Simulation summary

When TiBi$_2$AlO$_6$ in No. 148 (-1.2% biaxial strain in the (0001) plane) is calculated with PBEsol, the strain component in the direction normal to (0001) is 1.100 %.

We ran PBEsol on Hf$_2$Nb$_2$CrN$_5$ in No. 160 (-3% biaxial strain in the (0001) plane) and found that its strain component in the direction normal to (0001) is 2.964 %.

When GaBPAs in P3m1 (-1.6% biaxial strain in the (0001) plane) is calculated with r²SCAN, the strain component in the direction normal to (0001) is 0.452 %.

When TaNbN2 in P-6 (-1.5% biaxial strain in the (0001) plane) is calculated with PBEsol, the strain component in the direction normal to (0001) is 0.814 %.

When vanadium monocarbide in No. 187 (+2% biaxial strain in the (0001) plane) is calculated with PBEsol, the strain component in the direction normal to (0001) is -0.988 %.

When Zr$_2$NbN$_3$ in No. 164 (+2% biaxial strain in the (0001) plane) is calculated with PBEsol, the strain component in the direction normal to (0001) is -1.793 %.

We ran PBEsol on hexagonal sodium antimonide (-1.5% biaxial strain in the (0001) plane) and found that its strain component in the direction normal to (0001) is 0.312 %.

When CoNiSi$_4$ in No. 166 (-2.4% biaxial strain in the (0001) plane) is calculated with PBEsol, the strain component in the direction normal to (0001) is 1.812 %.

We ran PBEsol on Ag$_5$InAsO$_6$ in No. 149 (+1% biaxial strain in the (0001) plane) and found that its strain component in the direction normal to (0001) is -0.747 %.

We ran PBEsol on ordered Ga$_{0.5}$Al$_{0.5}$As$_{0.25}$Sb$_{0.75}$ in No. 160 (-0.5% biaxial strain in the (0001) plane) and found that its strain component in the direction normal to (0001) is 0.274 %.

We ran PBE on Au$_2$Cu in No. 164 (-0.75% biaxial strain in the (0001) plane) (remark: doubtful) and found that its strain component in the direction normal to (0001) is 0.880 %.

We ran PBE on In2NAs in R3m (-0.8% biaxial strain in the (0001) plane) and found that its strain component in the direction normal to (0001) is 0.523 %.

When MgZn4S5 in R3m (+1.5% biaxial strain in the (0001) plane) is calculated with PBEsol, the strain component in the direction normal to (0001) is -0.991 %.

When Ga2AlInO6 in R3 (-3% biaxial strain in the (0001) plane) is calculated with PBE, the strain component in the direction normal to (0001) is 2.228 %.

We ran PBEsol on HfNi$_6$Ge$_3$Si$_3$ in No. 187 (-0.75% biaxial strain in the (0001) plane) and found that its strain component in the direction normal to (0001) is 0.421 %.

We ran PBEsol on Li2CdZnP2 in R3m (+1% biaxial strain in the (0001) plane) and found that its strain component in the direction normal to (0001) is -0.466 %.

When WMoSe4 in P-6m2 (+1% biaxial strain in the (0001) plane) is calculated with PBE+D3(BJ), the strain component in the direction normal to (0001) is -0.390 %.

We ran LDA on ordered Sc$_{0.5}$Al$_{0.5}$N in No. 166 (+1% biaxial strain in the (0001) plane) and found that its strain component in the direction normal to (0001) is -0.367 %.

When MoSTe in No. 156 (+2% biaxial strain in the (0001) plane) is calculated with rVV10, the strain component in the direction normal to (0001) is -0.954 %.

We ran PBEsol on TaSiC$_2$ in No. 156 (+3% biaxial strain in the (0001) plane) and found that its strain component in the direction normal to (0001) is -2.384 %.

We ran PBEsol on ordered Sc$_{0.4}$In$_{0.4}$Ga$_{0.2}$N in No. 160 (+0.5% biaxial strain in the (0001) plane) and found that its strain component in the direction normal to (0001) is -0.253 %.

When ordered Al$_{0.75}$In$_{0.25}$N in No. 186 (+2% biaxial strain in the (0001) plane) is calculated with PBEsol, the strain component in the direction normal to (0001) is -1.219 %.

When HfNb$_4$C$_2$N$_3$ in No. 160 (-0.8% biaxial strain in the (0001) plane) is calculated with PBEsol, the strain component in the direction normal to (0001) is 0.715 %.

When Al5InN6 in P31m (-1.5% biaxial strain in the (0001) plane) is calculated with PBE, the strain component in the direction normal to (0001) is 0.811 %.